Computed values

crystal  symmetry  method  surface energy per unit area [J/m2]
(011)-oriented Zr3BeO surface  #63  r2SCAN  1.9